vdW-DF3-opt2 run on Pt2In3 (P-3m1), -1.5% uniaxial strain along [0001] finished: calculated band gap = 0.00 eV
PET-OMAD-S+D3(BJ) (machine-learned potential) run on C6H4N2Se (P21/c, #14) (remark: without LO-TO splitting) finished: highest zone-center phonon frequency = 3112 cm⁻¹
HSE06 run on Ag13In3 (Amm2, #38) finished: density of states within about 0.4 eV of the Fermi level = 0.261 states/eV per atom
HSE06 run on Mo3InO9 (P6mm, #183), +3.6% uniaxial strain along [0001], other dimensions held finished: largest spin moment on one atom = 0.356 μB